Simulation summary

0.5 ML O(3-fold hollow)/Mo(110)-(2×1), surface Mo atom (bonded to 2 O and 10 Mo, and to C of the adsorbate; 1.1 Å below the adsorbate-free surface's top heavy atom; one of 2 alike) beside intact adsorbed tricarbonyl(2,3-dimethylbutadiene)ruthenium, 0.89 nm⁻² coverage by RPBE ΔSCF on r²SCAN+rVV10 geometries (remark: its lab check passed, but had no case like this; at best metastable, as a reacted form is lower) => molybdenum 3d5/2 electron binding energy below the Fermi level after calibration against a single experimental peak 228.13 eV, ΔBE(Mo 3d5/2) vs. the substrate peak 0.24 eV